DFT results

compound & method & remark & electron barrier [eV] & hole barrier [eV] \\
\hline
Ni2In3 on diamond(110) & r2SCAN with HSE06 band edges & this method failed its lab check & 4.04 & 1.26 \\